* BeMgSi$_2$As$_4$ (#121): BEEF-vdW (remark: without LO-TO splitting) top optical phonon 490 cm-1
* Cs$_2$MgH$_4$ (#139): PBEsol (remark: without LO-TO splitting) top optical phonon 1030 cm-1